Computed values

Sn2Ge2TeSe3 in No. 8
functional: DFT-PBE
remark: doubtful: the cell and its end members may not have kept one structure
energy of mixing ΔE_mix (reference states: SnGeTe2 and SnGeSe2, both in space group Cm): 2.765 meV atom⁻¹